{"formula": "Ca2Os3B5", "sg": "C2", "case": "r2SCAN structure, axes b < c < a", "xc": "r²SCAN + Boltzmann transport with a constant relaxation time", "remark": "this method missed its lab check on Hall coefficients for a constant mean free path; the mean Hall coefficient's sign depends on the scattering that is assumed", "ordinary ⟨RH⟩ (295 K, B → 0, orientation average) [×10⁻¹⁰ m³/C]": 0.175}
{"formula": "LaNi2Sn2", "sg": "I4/mmm", "case": "r2SCAN structure", "xc": "LAK + Boltzmann transport with a constant relaxation time", "remark": "the same calculation in r2SCAN missed its lab check on Hall coefficients for a constant mean free path", "ordinary Hall effect (OHE) coefficient in a weak a-axis magnetic field at 295 K (negative for electrons) [×10⁻¹⁰ m³/C]": 2.69, "initial slope dρ_H/dB of the ordinary Hall resistivity at 295 K for B ∥ c (negative if electron-like) [×10⁻¹⁰ m³/C]": -0.707, "ordinary ⟨RH⟩ (295 K, B → 0, orientation average) [×10⁻¹⁰ m³/C]": 1.56}
{"formula": "WAl12", "sg": "Im-3", "case": "r2SCAN structure", "xc": "HSE06 + Boltzmann transport with a constant relaxation time", "remark": "the same calculation in r2SCAN missed its lab check on Hall coefficients for a constant mean free path", "normal Hall coefficient at 295 K (low field, negative for n-type conduction) [×10⁻¹⁰ m³/C]": -5.29}
{"formula": "CsC8", "sg": "P6/mmm", "case": "r2SCAN structure", "xc": "HSE06 + Boltzmann transport with a constant mean free path", "remark": "the same calculation in r2SCAN missed its lab check; so anisotropic that a polycrystal's value can lie far from the mean", "ordinary Hall effect (OHE) coefficient in a weak a-axis magnetic field at 295 K (negative for electrons) [×10⁻¹⁰ m³/C]": -5.59, "initial slope dρ_H/dB of the ordinary Hall resistivity at 295 K for B ∥ c (negative if electron-like) [×10⁻¹⁰ m³/C]": 1.79, "ordinary ⟨RH⟩ (295 K, B → 0, orientation average) [×10⁻¹⁰ m³/C]": -3.13}
{"formula": "La3Pt2", "sg": "R-3", "case": "r2SCAN structure", "xc": "LAK + Boltzmann transport with a constant mean free path", "remark": "the same calculation in r2SCAN missed its lab check; the mean Hall coefficient's sign depends on the scattering that is assumed", "ordinary Hall effect (OHE) coefficient in a weak a-axis magnetic field at 295 K (negative for electrons) [×10⁻¹⁰ m³/C]": -1.28, "initial slope dρ_H/dB of the ordinary Hall resistivity at 295 K for B ∥ c (negative if electron-like) [×10⁻¹⁰ m³/C]": 3.35, "ordinary ⟨RH⟩ (295 K, B → 0, orientation average) [×10⁻¹⁰ m³/C]": 0.263}
{"formula": "Ca3Pd2", "sg": "R-3", "case": "r2SCAN structure", "xc": "r²SCAN + Boltzmann transport with a constant relaxation time", "remark": "this method missed its lab check on Hall coefficients for a constant mean free path; a component's sign depends on the scattering that is assumed", "ordinary Hall effect (OHE) coefficient in a weak a-axis magnetic field at 295 K (negative for electrons) [×10⁻¹⁰ m³/C]": -3.17, "initial slope dρ_H/dB of the ordinary Hall resistivity at 295 K for B ∥ c (negative if electron-like) [×10⁻¹⁰ m³/C]": -11.3, "ordinary ⟨RH⟩ (295 K, B → 0, orientation average) [×10⁻¹⁰ m³/C]": -5.87}
{"formula": "β-IrSn4", "case": "r2SCAN structure", "xc": "r²SCAN with spin–orbit coupling + Boltzmann transport with a constant relaxation time", "remark": "the same calculation in r2SCAN missed its lab check on Hall coefficients for a constant mean free path", "ordinary Hall effect (OHE) coefficient in a weak a-axis magnetic field at 295 K (negative for electrons) [×10⁻¹⁰ m³/C]": 3.25, "initial slope dρ_H/dB of the ordinary Hall resistivity at 295 K for B ∥ c (negative if electron-like) [×10⁻¹⁰ m³/C]": 6.34, "ordinary ⟨RH⟩ (295 K, B → 0, orientation average) [×10⁻¹⁰ m³/C]": 4.28}
{"formula": "LaGa6", "sg": "P4/nbm", "case": "r2SCAN structure", "xc": "LAK + Boltzmann transport with a constant mean free path", "remark": "the same calculation in r2SCAN missed its lab check; so anisotropic that a polycrystal's value can lie far from the mean", "ordinary Hall effect (OHE) coefficient in a weak a-axis magnetic field at 295 K (negative for electrons) [×10⁻¹⁰ m³/C]": -11.3, "initial slope dρ_H/dB of the ordinary Hall resistivity at 295 K for B ∥ c (negative if electron-like) [×10⁻¹⁰ m³/C]": -5.67, "ordinary ⟨RH⟩ (295 K, B → 0, orientation average) [×10⁻¹⁰ m³/C]": -9.45}
{"formula": "Y5Al3C4", "sg": "P4/mbm", "case": "r2SCAN structure", "xc": "r²SCAN + Boltzmann transport with a constant mean free path", "remark": "this method missed its lab check", "ordinary Hall effect (OHE) coefficient in a weak a-axis magnetic field at 295 K (negative for electrons) [×10⁻¹⁰ m³/C]": -4.99, "initial slope dρ_H/dB of the ordinary Hall resistivity at 295 K for B ∥ c (negative if electron-like) [×10⁻¹⁰ m³/C]": -12.4, "ordinary ⟨RH⟩ (295 K, B → 0, orientation average) [×10⁻¹⁰ m³/C]": -7.47}
{"formula": "Hf5NiSb3", "sg": "P6_3/mcm", "case": "r2SCAN structure", "xc": "r²SCAN with spin–orbit coupling + Boltzmann transport with a constant mean free path", "remark": "the same calculation in r2SCAN missed its lab check; the mean Hall coefficient's sign depends on the scattering that is assumed; so anisotropic that a polycrystal's value can lie far from the mean", "ordinary Hall effect (OHE) coefficient in a weak a-axis magnetic field at 295 K (negative for electrons) [×10⁻¹⁰ m³/C]": 2.12, "initial slope dρ_H/dB of the ordinary Hall resistivity at 295 K for B ∥ c (negative if electron-like) [×10⁻¹⁰ m³/C]": 1.67, "ordinary ⟨RH⟩ (295 K, B → 0, orientation average) [×10⁻¹⁰ m³/C]": 1.97}
{"formula": "IrTe2", "sg": "C2/m", "case": "r2SCAN structure, axes b < c < a", "xc": "r²SCAN + Boltzmann transport with a constant relaxation time", "remark": "this method missed its lab check on Hall coefficients for a constant mean free path; so anisotropic that a polycrystal's value can lie far from the mean", "ordinary ⟨RH⟩ (295 K, B → 0, orientation average) [×10⁻¹⁰ m³/C]": -1.82}
{"formula": "LaPd2Si2", "sg": "I4/mmm", "case": "r2SCAN structure", "xc": "HSE06 + Boltzmann transport with a constant relaxation time", "remark": "the same calculation in r2SCAN missed its lab check on Hall coefficients for a constant mean free path", "ordinary Hall effect (OHE) coefficient in a weak a-axis magnetic field at 295 K (negative for electrons) [×10⁻¹⁰ m³/C]": 1.32, "initial slope dρ_H/dB of the ordinary Hall resistivity at 295 K for B ∥ c (negative if electron-like) [×10⁻¹⁰ m³/C]": -1.88, "ordinary ⟨RH⟩ (295 K, B → 0, orientation average) [×10⁻¹⁰ m³/C]": 0.253}
{"formula": "AuCu3-type YIn3", "sg": "Pm-3m", "case": "r2SCAN structure", "xc": "LAK + Boltzmann transport with a constant mean free path", "remark": "the same calculation in r2SCAN missed its lab check", "normal Hall coefficient at 295 K (low field, negative for n-type conduction) [×10⁻¹⁰ m³/C]": -1.59}
{"formula": "V2Al5Ge5", "sg": "Cmcm", "case": "r2SCAN structure, axes a < c < b", "xc": "PBEsol + Boltzmann transport with a constant relaxation time", "remark": "the same calculation in r2SCAN missed its lab check on Hall coefficients for a constant mean free path; the mean Hall coefficient's sign depends on the scattering that is assumed", "ordinary Hall effect (OHE) coefficient in a weak a-axis magnetic field at 295 K (negative for electrons) [×10⁻¹⁰ m³/C]": 1.29, "ordinary RH (B ∥ b, B → 0, 295 K) [×10⁻¹⁰ m³/C]": 0.719, "initial slope dρ_H/dB of the ordinary Hall resistivity at 295 K for B ∥ c (negative if electron-like) [×10⁻¹⁰ m³/C]": 9.91, "ordinary ⟨RH⟩ (295 K, B → 0, orientation average) [×10⁻¹⁰ m³/C]": 3.97}
{"formula": "Heusler Rh2CuSn", "sg": "Fm-3m", "case": "r2SCAN structure", "xc": "LAK + Boltzmann transport with a constant mean free path", "remark": "the same calculation in r2SCAN missed its lab check", "normal Hall coefficient at 295 K (low field, negative for n-type conduction) [×10⁻¹⁰ m³/C]": 4.23}
{"formula": "Sr2Pt2In", "sg": "C2/c", "case": "r2SCAN structure, axes b < c < a", "xc": "r²SCAN with spin–orbit coupling + Boltzmann transport with a constant relaxation time", "remark": "the same calculation in r2SCAN missed its lab check on Hall coefficients for a constant mean free path; a component's sign depends on the scattering that is assumed", "ordinary ⟨RH⟩ (295 K, B → 0, orientation average) [×10⁻¹⁰ m³/C]": -19.0}
{"formula": "AgCdSb", "sg": "F-43m", "case": "r2SCAN structure", "xc": "PBEsol + Boltzmann transport with a constant relaxation time", "remark": "the same calculation in r2SCAN missed its lab check on Hall coefficients for a constant mean free path; without dispersion, so weakly bound layers or chains may lie too far apart; the mean Hall coefficient's sign depends on the scattering that is assumed", "normal Hall coefficient at 295 K (low field, negative for n-type conduction) [×10⁻¹⁰ m³/C]": -1.46}
{"formula": "Pt5SiSb", "sg": "P4/mmm", "case": "r2SCAN structure", "xc": "r²SCAN + Boltzmann transport with a constant relaxation time", "remark": "this method missed its lab check on Hall coefficients for a constant mean free path", "ordinary Hall effect (OHE) coefficient in a weak a-axis magnetic field at 295 K (negative for electrons) [×10⁻¹⁰ m³/C]": -2.53, "initial slope dρ_H/dB of the ordinary Hall resistivity at 295 K for B ∥ c (negative if electron-like) [×10⁻¹⁰ m³/C]": 2.41, "ordinary ⟨RH⟩ (295 K, B → 0, orientation average) [×10⁻¹⁰ m³/C]": -0.881}
{"formula": "Ba5Pb3", "sg": "I4/mcm", "case": "r2SCAN structure", "xc": "r²SCAN + Boltzmann transport with a constant mean free path", "remark": "this method missed its lab check; the structure isn't fully relaxed; its Fermi surface is small, so slight doping could change this greatly; the bands' parts of the mean Hall coefficient nearly cancel, so unequal scattering could change even its sign; so anisotropic that a polycrystal's value can lie far from the mean", "ordinary Hall effect (OHE) coefficient in a weak a-axis magnetic field at 295 K (negative for electrons) [×10⁻¹⁰ m³/C]": -102, "initial slope dρ_H/dB of the ordinary Hall resistivity at 295 K for B ∥ c (negative if electron-like) [×10⁻¹⁰ m³/C]": 161, "ordinary ⟨RH⟩ (295 K, B → 0, orientation average) [×10⁻¹⁰ m³/C]": -14.7}
{"formula": "Ba3Pb5", "sg": "Cmcm", "case": "r2SCAN structure, axes b < a < c", "xc": "PBEsol + Boltzmann transport with a constant relaxation time", "remark": "the same calculation in r2SCAN missed its lab check on Hall coefficients for a constant mean free path", "ordinary Hall effect (OHE) coefficient in a weak a-axis magnetic field at 295 K (negative for electrons) [×10⁻¹⁰ m³/C]": 9.37, "ordinary RH (B ∥ b, B → 0, 295 K) [×10⁻¹⁰ m³/C]": 11.3, "initial slope dρ_H/dB of the ordinary Hall resistivity at 295 K for B ∥ c (negative if electron-like) [×10⁻¹⁰ m³/C]": 0.236, "ordinary ⟨RH⟩ (295 K, B → 0, orientation average) [×10⁻¹⁰ m³/C]": 6.97}
{"formula": "YRhGa", "sg": "Pnma", "case": "r2SCAN structure, axes b < a < c", "xc": "LAK + Boltzmann transport with a constant mean free path", "remark": "the same calculation in r2SCAN missed its lab check; so anisotropic that a polycrystal's value can lie far from the mean", "ordinary Hall effect (OHE) coefficient in a weak a-axis magnetic field at 295 K (negative for electrons) [×10⁻¹⁰ m³/C]": 5.11, "ordinary RH (B ∥ b, B → 0, 295 K) [×10⁻¹⁰ m³/C]": -11.3, "initial slope dρ_H/dB of the ordinary Hall resistivity at 295 K for B ∥ c (negative if electron-like) [×10⁻¹⁰ m³/C]": 3.27, "ordinary ⟨RH⟩ (295 K, B → 0, orientation average) [×10⁻¹⁰ m³/C]": -0.970}
{"formula": "CsAgCl3", "sg": "I4/mmm", "case": "r2SCAN structure", "xc": "LAK + Boltzmann transport with a constant relaxation time", "remark": "the same calculation in r2SCAN missed its lab check on Hall coefficients for a constant mean free path; without dispersion, so weakly bound layers or chains may lie too far apart; the mean Hall coefficient's sign depends on the scattering that is assumed; so anisotropic that a polycrystal's value can lie far from the mean", "ordinary Hall effect (OHE) coefficient in a weak a-axis magnetic field at 295 K (negative for electrons) [×10⁻¹⁰ m³/C]": 27.1, "initial slope dρ_H/dB of the ordinary Hall resistivity at 295 K for B ∥ c (negative if electron-like) [×10⁻¹⁰ m³/C]": -31.6, "ordinary ⟨RH⟩ (295 K, B → 0, orientation average) [×10⁻¹⁰ m³/C]": 7.52}
{"formula": "KCu4Se3", "sg": "P4/mmm", "case": "r2SCAN structure", "xc": "r²SCAN with spin–orbit coupling + Boltzmann transport with a constant relaxation time", "remark": "the same calculation in r2SCAN missed its lab check on Hall coefficients for a constant mean free path; so anisotropic that a polycrystal's value can lie far from the mean", "ordinary Hall effect (OHE) coefficient in a weak a-axis magnetic field at 295 K (negative for electrons) [×10⁻¹⁰ m³/C]": 10.2, "initial slope dρ_H/dB of the ordinary Hall resistivity at 295 K for B ∥ c (negative if electron-like) [×10⁻¹⁰ m³/C]": 2.69, "ordinary ⟨RH⟩ (295 K, B → 0, orientation average) [×10⁻¹⁰ m³/C]": 7.72}
{"formula": "Y2Rh3Sn5", "sg": "Cmc21", "case": "r2SCAN structure, axes a < c < b", "xc": "PBEsol + Boltzmann transport with a constant mean free path", "remark": "the same calculation in r2SCAN missed its lab check; so anisotropic that a polycrystal's value can lie far from the mean", "ordinary Hall effect (OHE) coefficient in a weak a-axis magnetic field at 295 K (negative for electrons) [×10⁻¹⁰ m³/C]": 9.15, "ordinary RH (B ∥ b, B → 0, 295 K) [×10⁻¹⁰ m³/C]": 4.02, "initial slope dρ_H/dB of the ordinary Hall resistivity at 295 K for B ∥ c (negative if electron-like) [×10⁻¹⁰ m³/C]": 3.08, "ordinary ⟨RH⟩ (295 K, B → 0, orientation average) [×10⁻¹⁰ m³/C]": 5.42}
{"formula": "LiZnGe", "sg": "P-6m2", "case": "r2SCAN structure", "xc": "r²SCAN with spin–orbit coupling + Boltzmann transport with a constant relaxation time", "remark": "the same calculation in r2SCAN missed its lab check on Hall coefficients for a constant mean free path; so anisotropic that a polycrystal's value can lie far from the mean", "ordinary Hall effect (OHE) coefficient in a weak a-axis magnetic field at 295 K (negative for electrons) [×10⁻¹⁰ m³/C]": 6.84, "initial slope dρ_H/dB of the ordinary Hall resistivity at 295 K for B ∥ c (negative if electron-like) [×10⁻¹⁰ m³/C]": 4.21, "ordinary ⟨RH⟩ (295 K, B → 0, orientation average) [×10⁻¹⁰ m³/C]": 5.96}
{"formula": "YZnSn", "sg": "P6_3/mmc", "case": "r2SCAN structure", "xc": "HSE06 + Boltzmann transport with a constant mean free path", "remark": "the same calculation in r2SCAN missed its lab check", "ordinary Hall effect (OHE) coefficient in a weak a-axis magnetic field at 295 K (negative for electrons) [×10⁻¹⁰ m³/C]": -21.1, "initial slope dρ_H/dB of the ordinary Hall resistivity at 295 K for B ∥ c (negative if electron-like) [×10⁻¹⁰ m³/C]": 1.30, "ordinary ⟨RH⟩ (295 K, B → 0, orientation average) [×10⁻¹⁰ m³/C]": -13.6}
{"formula": "Mg3TiNi2", "sg": "Fd-3m", "case": "r2SCAN structure", "xc": "r²SCAN + Boltzmann transport with a constant relaxation time", "remark": "this method missed its lab check on Hall coefficients for a constant mean free path", "normal Hall coefficient at 295 K (low field, negative for n-type conduction) [×10⁻¹⁰ m³/C]": 3.74}
{"formula": "ScRh3B", "sg": "Pm-3m", "case": "r2SCAN structure", "xc": "LAK + Boltzmann transport with a constant relaxation time", "remark": "the same calculation in r2SCAN missed its lab check on Hall coefficients for a constant mean free path", "normal Hall coefficient at 295 K (low field, negative for n-type conduction) [×10⁻¹⁰ m³/C]": 2.56}
{"formula": "A7 P", "case": "r2SCAN structure", "xc": "r²SCAN + Boltzmann transport with a constant mean free path", "remark": "this method missed its lab check; without dispersion, so weakly bound layers or chains may lie too far apart; the mean Hall coefficient's sign depends on the scattering that is assumed; the bands' parts of the mean Hall coefficient nearly cancel, so unequal scattering could change even its sign", "ordinary Hall effect (OHE) coefficient in a weak a-axis magnetic field at 295 K (negative for electrons) [×10⁻¹⁰ m³/C]": -1.29, "initial slope dρ_H/dB of the ordinary Hall resistivity at 295 K for B ∥ c (negative if electron-like) [×10⁻¹⁰ m³/C]": -10.4, "ordinary ⟨RH⟩ (295 K, B → 0, orientation average) [×10⁻¹⁰ m³/C]": -4.33}
{"formula": "C15 ZrMo2", "sg": "Fd-3m", "case": "r2SCAN structure", "xc": "PBEsol + Boltzmann transport with a constant mean free path", "remark": "the same calculation in r2SCAN missed its lab check", "normal Hall coefficient at 295 K (low field, negative for n-type conduction) [×10⁻¹⁰ m³/C]": 0.265}
{"formula": "CaGa4", "sg": "I4/mmm", "case": "r2SCAN structure", "xc": "HSE06 + Boltzmann transport with a constant mean free path", "remark": "the same calculation in r2SCAN missed its lab check; so anisotropic that a polycrystal's value can lie far from the mean", "ordinary Hall effect (OHE) coefficient in a weak a-axis magnetic field at 295 K (negative for electrons) [×10⁻¹⁰ m³/C]": 4.18, "initial slope dρ_H/dB of the ordinary Hall resistivity at 295 K for B ∥ c (negative if electron-like) [×10⁻¹⁰ m³/C]": 6.83, "ordinary ⟨RH⟩ (295 K, B → 0, orientation average) [×10⁻¹⁰ m³/C]": 5.06}
{"formula": "Ti2CS", "sg": "P63/mmc", "case": "r2SCAN structure", "xc": "HSE06 + Boltzmann transport with a constant mean free path", "remark": "the same calculation in r2SCAN missed its lab check", "ordinary Hall effect (OHE) coefficient in a weak a-axis magnetic field at 295 K (negative for electrons) [×10⁻¹⁰ m³/C]": -22.9, "initial slope dρ_H/dB of the ordinary Hall resistivity at 295 K for B ∥ c (negative if electron-like) [×10⁻¹⁰ m³/C]": -7.42, "ordinary ⟨RH⟩ (295 K, B → 0, orientation average) [×10⁻¹⁰ m³/C]": -17.8}